Computed values

crystal	symmetry	system	method	remark	result
Rh17Gd7	P-43m	-	DFT-r2SCAN	-	formation energy -0.63 eV/atom
Cu3La	Cmcm	(010) surface	RPBE	relaxed again to a volume 9% larger than its try's	adsorption energy of atomic oxygen at the GGA-RPBE level -2.71 eV
W2NiBa4LiO12	C2/m	-	r2SCAN+U	-	volume 13.2 Å^3/atom
Cs2HfW2TeO12	C2/m	(110) surface	DFT-r2SCAN	-	surface energy 0.84 J/m2
SnRh4Co4Mn4Sb3	P4mm	-	DFT-r2SCAN	-	theoretical band-gap energy 0.00 eV
Al2CaSr2N4	C2/c	-	DFT-r2SCAN	-	theoretical direct gap E_g^dir 2.58 eV
GaNi4Si7	P-43m	-	DFT-r2SCAN	-	shear modulus μ 72 GPa; Young's modulus 188 GPa
AlGa2Ta	I4/mmm	(112) surface	DFT-r2SCAN	on (112), next to Ta	r2SCAN E_act for surface dissociation of CH4 (gas-phase initial state) 0.58 eV; kinetic barrier to dissociation of surface-bound CH4 with the r2SCAN meta-GGA 0.69 eV; TS energy for CH4 bond scission calculated with the r2SCAN meta-GGA 0.58 eV